First-principles data

Crystal  Space group  Case  Functional  Result
Mg3Rh4As  Im-3m, No. 229  element: As  PBEsol, harmonic  PBEsol rms displacement of As along one axis at 298 K 0.075 Å
ThCr2Si2-type YIr2Si2  -  -  r2SCAN+rVV10  photon-energy span of the hyperbolic band 0.00 eV; chroma 6; CIE L* 74; CIE a* 4; b* 4; lowest plasma energy ħω_p over all polarisations 3.88 eV
NaLi5Sn2  R3m, No. 160  -  DFT (r2SCAN)  crystal density 3.15 g/cm3; formation energy with respect to competing phases 47 meV/atom; crystal binding energy relative to isolated atoms 2.29 eV/atom; D(E_F) 0.37 per eV per atom
Pd2TlIn  Fm-3m, No. 225  -  DFT (r2SCAN)  ΔE_f -0.33 eV/atom